Crystal; System; Method; Magnetic moment within the fragment of 1 Ru and 1 Cl's atomic spheres (at 169.09 fs) [μB]; Magnetic moment within the fragment of 1 Ru and 1 Cl's atomic spheres (at 245 fs) [μB]
(0001) surface of ruthenium, initially bare, with 1.3 chlorine atoms added per square nanometer; recoil ejection of RuCl from the surface, kick along the outward normal to the group fragment of 1 Ru and 1 Cl as a whole with ligands that it shared with its neighbours, which has 9 Ru-Ru and 2 Cl-Ru bonds to the surface and whose Ru lies 1.95 Å below the highest atom, 0.76 nm² cell at 0 K, one trajectory after a recoil of 8.844 eV; r2SCAN molecular dynamics; 3.20; 3.00